Calculated properties

near-interface dangling-bond defect on a Si atom bonded to three O atoms, in SiO2 on the polar (0001)/(000-1) surfaces of 4H-SiC, 4.6 Å into the amorphous SiO2 from interface 1, the Si face, (0001), of 4H-SiC against SiO2, total charge +1, reaction: Si-H + H on an anion → bare Si + H2 | HISS (remark: one path at one site in one model; the bonds that change differ from those named; the same calculation in HSE06 missed its lab check) | energy of the initial state relative to the neutral dangling bond alone, H2 in the gas and a hole at the valence edge of 4H-SiC -2.89 eV | energy of the transition state relative to the neutral dangling bond alone, H2 in the gas and a hole at the valence edge of 4H-SiC -1.61 eV | energy of the final state relative to the neutral dangling bond alone, H2 in the gas and a hole at the valence edge of 4H-SiC -2.42 eV
a Si dangling bond (backed by three C) near the interface of Al2O3 on 4H-SiC(0001), 0.9 Å into the 4H-SiC from interface 1, the Si face, (0001), of 4H-SiC against Al2O3, total charge +1, reaction: Si-H + H on an anion → bare Si + H2 | HISS (remark: one path at one site in one model; the H2 is bound to the site; the same calculation in HSE06 missed its lab check) | energy of the initial state relative to the neutral dangling bond alone, H2 in the gas and a hole at the valence edge of 4H-SiC -3.14 eV